Calculated properties

We ran DD-PBE0 on HSE06 geometries on interstitial B in monoclinic HfO2 (P21/c) (charge +2, spin 1/2, about C1 symmetry, nucleus: Hf with 7 O at 2.01 to 2.32 Å, 4.5 Å from the atom with the most spin) (remark: this charge is never the stable one) and found that its Voronoi spin population of the atom is 0.010 electrons.
When a Ga substitutional neighboring a B substitutional (GaSi–BSi) in diamond cubic Si (charge -1, spin 1/2, about C3v symmetry, nucleus: Si with 4 Si at 2.36 Å, 6.47 Å from the atom with the most spin, mean of 3 alike) is calculated with HSE06 (remark: probably depends on the cell's size), the Voronoi spin population of the atom is 0.010 electrons and the p-orbital spin population in the atom's PAW sphere is 0.005 electrons.